DFT results

Within r²SCAN+rVV10, Cs adatom on free-standing graphene with a tetravacancy (one C and its three nearest neighbours removed) (at the top of the penetration barrier) (remark: the spin state depends on the k-mesh) is found to have a Hirshfeld atomic spin moment, Cs of 0.00 Bohr magnetons and a M$_{tot}$ of 0 Bohr magnetons.